Computed values

Calculations on Mg<sub>Al</sub> (site 4 of 6) in monoclinic Al<sub>3</sub>As<sub>2</sub>Sb (#6) (1 out of 12) with HSE06 yield a computed widest gap near the Fermi level of 1.338 eV and a computed gap between filled and empty levels of 0.000 eV.